Calculated properties

With r²SCAN+rVV10, we obtain for the Fm-3m TiN(100)/P-3m1 SrMg2As2(10-11) interface (remark: this method failed a lab check: work of separation) a W_sep of 0.686 J/m². With r²SCAN+rVV10, we obtain for the P21/m HfSe3(001)/P42/nmc ZrO2(100) interface a W_sep of 0.575 J/m², a shortest interatomic distance across the interface of 3.03 Å and a potential step due to the interface dipole of -0.700 eV. With r²SCAN+rVV10, we obtain for R-3m Bi4Se3(0001) on P63mc CdSe(10-10) a shortest interatomic distance across the interface of 3.22 Å and a potential step due to the interface dipole of -0.756 eV. With r²SCAN+rVV10 with HSE06 band edges, we obtain for P4mm BaTiO3(110) on I-42d CuGaSe2(110) a valence band offset Ev(BaTiO3) − Ev(CuGaSe2) of -2.90 eV and a conduction band offset Ec(BaTiO3) − Ec(CuGaSe2) of -0.977 eV. Calculations on Pnma ScAlO3(110) with a Pm-3m YZn(111) overlayer, lattice match 3 with r²SCAN+rVV10 with HSE06 band edges (remark: this method failed a lab check: a barrier's change between two metals on one substrate) yield a Schottky barrier height for electrons of 2.75 eV and a Schottky barrier height for holes of 3.78 eV. With HSE06+SOC, we obtain for the ZnCdSe (Zn fraction 0.0625)–Zn0.5625Cd0.3125Mg0.125Se heterointerface on a (001) CdS substrate a conduction band offset Ec(Zn0.5625Cd0.3125Mg0.125Se) − Ec(Zn0.0625Cd0.9375Se) of 0.518 eV, a valence band offset Ev(Zn0.0625Cd0.9375Se) − Ev(Zn0.5625Cd0.3125Mg0.125Se) of 0.150 eV, a computed Eg(Zn0.0625Cd0.9375Se) of 1.35 eV and a computed Eg(Zn0.5625Cd0.3125Mg0.125Se) of 2.02 eV. Calculations on 1L SnS/Ru(10-10) with r²SCAN+rVV10 with HSE06 band edges (remark: the sheet didn't stay whole; this method failed a lab check: a barrier's change between two contacts, against spectra) yield a Schottky barrier height for electrons of 0.377 eV and a Schottky barrier height for holes of 1.76 eV. With HSE06+SOC, we obtain for the CdSe–CdS heterointerface on a (001) CdS0.125Se0.875 substrate a conduction band offset Ec(CdS) − Ec(CdSe) of 0.149 eV, a valence band offset Ev(CdSe) − Ev(CdS) of 0.386 eV, a computed Eg(CdSe) of 1.38 eV and a computed Eg(CdS) of 1.92 eV. With r²SCAN+rVV10, we obtain for the I4/m Ti4O5(001)/Pm-3m CsPbF3(100) interface a shortest interatomic distance across the interface of 2.05 Å and a potential step due to the interface dipole of 0.491 eV. Calculations on the Imma SiB3(110)/P-4m2 AlGaAs2(100) [zincblende (110)] interface with r²SCAN+rVV10 with HSE06 band edges yield a valence band offset Ev(SiB3) − Ev(AlGaAs2) of -0.667 eV and a conduction band offset Ec(SiB3) − Ec(AlGaAs2) of -0.228 eV. With r²SCAN+rVV10, we obtain for the Fm-3m Mg2Ge(110)/R-3m LiRhO2(10-14) interface a W_sep of 1.92 J/m², a shortest interatomic distance across the interface of 1.85 Å and a potential step due to the interface dipole of -0.277 eV. With r²SCAN+rVV10 with HSE06 band edges, we obtain for the P2/c InNbO4(010)/Fm-3m LiCl(100) interface a valence band offset Ev(InNbO4) − Ev(LiCl) of 0.0921 eV and a conduction band offset Ec(InNbO4) − Ec(LiCl) of -2.93 eV. With r²SCAN+rVV10, we obtain for the Fm-3m LaTe(100)/Fm-3m PbF2(110) interface a shortest interatomic distance across the interface of 2.17 Å and a potential step due to the interface dipole of -0.383 eV. With r²SCAN+rVV10, we obtain for the Im-3m V(110)/Pnnm PtGe2(110) interface a W_sep of 3.51 J/m², a shortest interatomic distance across the interface of 2.40 Å and a contact potential difference Φ(V) − Φ(PtGe2) of 0.529 eV. With r²SCAN+rVV10 with HSE06 band edges, we obtain for the Fm-3m KCl(100)/R-3c AlF3(01-12) interface a valence band offset Ev(KCl) − Ev(AlF3) of 4.58 eV and a conduction band offset Ec(KCl) − Ec(AlF3) of 0.426 eV. Calculations on C4HfSc5 [C2/m] with DFT (r2SCAN) yield a weight gain in the first step of magnesium uptake of 5.4 %.